Calculated properties

Calculations on a neutral Pb vacancy in Sr2CaPbTe4 in P2/m (32-atom cell, from the pure elements) with r²SCAN yield a formation energy E_f of 3.4 eV. With r²SCAN, we obtain for HfZr2PdNiCuAl3 in Pm a mean Zr–neighbor distance (11 nearest neighbors) of 2.935 angstrom and a mean Hf–neighbor distance (11 nearest neighbors) of 2.925 angstrom.